Calculated properties

formula  space group  system  theory  result
tetragonal Mo2Cr  I4/mmm, tetragonal  (110) face, film 4.3 angstroms in thickness  PET-OMat-S (machine-learned potential)  E_surf 2.64 J/m^2
hexagonal La2Zn6Sn3  P-62m, hexagonal  -  PET-OMat-S (machine-learned potential)  elastic stiffness coefficient c44 30.97 GPa; maximum zone-centre vibrational frequency of the computational cell 219.4 cm^-1; ν_VRH 0.294; speed of sound (longitudinal, polycrystalline) 3.790 km s⁻¹; polycrystalline transverse sound velocity 2.046 km s⁻¹; elastic Debye temperature θD 241.0 K
CoAl5  -  (001) film, about 13 Å thick ({111} on the underlying cubic axes)  DFT (PBEsol)  cell length a 2.812 angstrom; lattice parameter b 4.726 angstrom; average nearest-neighbor distance 2.573 angstrom; vertical height h between the lowest and highest atoms 11.25 angstrom
hexagonal La3AgSiS7  P6_3, hexagonal  -  PET-MAD-S 1.6+D3(BJ) (machine-learned potential)  E_f -1.95 eV atom⁻¹